[r²SCAN] HfMoGa [Imma]: Mo–Mo nearest-neighbor distance = 2.62 angstrom, Ga–Ga nearest-neighbor distance = 2.63 angstrom, minimum Hf–Mo interatomic distance = 3.06 angstrom
[r2SCAN+U+rVV10] KMoBr₆ [C2/c]: minimum Mo–Br interatomic distance = 2.49 angstrom, minimum K–Br interatomic distance = 3.30 angstrom
[r²SCAN] Y₂RhZn [P2₁/m]: minimum Rh–Zn interatomic distance = 2.68 angstrom, minimum Y–Rh interatomic distance = 2.92 angstrom, minimum Y–Zn interatomic distance = 2.94 angstrom
[r²SCAN] Ba₉In₄H [I4/m]: minimum Ba–H interatomic distance = 2.98 angstrom, minimum Ba–In interatomic distance = 3.55 angstrom
[r²SCAN] Fe₆CoPd₅ [Immm]: minimum Fe–Co interatomic distance = 2.52 angstrom, minimum Fe–Pd interatomic distance = 2.60 angstrom
[r²SCAN] Cu3Zn3(AsO4)4 [P21/c]: minimum As–O interatomic distance = 1.65 angstrom, minimum Zn–O interatomic distance = 1.90 angstrom, minimum Cu–O interatomic distance = 1.91 angstrom
[r²SCAN] Y₃Ni₂B₂N₃ [I4/mmm]: minimum B–N interatomic distance = 1.46 angstrom, minimum Ni–B interatomic distance = 2.11 angstrom, minimum Y–N interatomic distance = 2.34 angstrom
[r²SCAN] Nb₂MnIn [P4/mmm]: minimum Nb–Mn interatomic distance = 2.85 angstrom, In–In nearest-neighbor distance = 2.91 angstrom
[r²SCAN] ordered Ti₃Ga₁.₅Al₀.₅ [P2₁/m]: minimum Ti–Ga interatomic distance = 2.63 angstrom, Ti–Ti nearest-neighbor distance = 2.67 angstrom, minimum Ti–Al interatomic distance = 2.68 angstrom
[r²SCAN] TiRhGe [P-62m]: minimum Rh–Ge interatomic distance = 2.45 angstrom, minimum Ti–Ge interatomic distance = 2.70 angstrom
[r²SCAN] Mg6Pt2Au [Immm]: minimum Mg–Pt interatomic distance = 2.69 angstrom, minimum Mg–Au interatomic distance = 2.76 angstrom
[r²SCAN] Sr₂ZnTaO₆ [C2/m]: minimum Ta–O interatomic distance = 1.97 angstrom, minimum Zn–O interatomic distance = 2.03 angstrom, minimum Sr–O interatomic distance = 2.54 angstrom
[r2SCAN+rVV10] YScTe₂ [P-3m1]: minimum Sc–Te interatomic distance = 2.95 angstrom, minimum Y–Te interatomic distance = 3.08 angstrom
[r²SCAN] Sc₄AuGa₁₂ [Im-3m]: minimum Au–Ga interatomic distance = 2.55 angstrom, Ga–Ga nearest-neighbor distance = 2.67 angstrom, minimum Sc–Ga interatomic distance = 2.96 angstrom
[r²SCAN] Fr₂PtH₆ [Fm-3m]: minimum Pt–H interatomic distance = 1.64 angstrom, minimum Fr–H interatomic distance = 3.30 angstrom
[r2SCAN+U] Cs₄Ni₃F₁₀ [Cmce]: minimum Ni–F interatomic distance = 1.94 angstrom, minimum Cs–F interatomic distance = 2.93 angstrom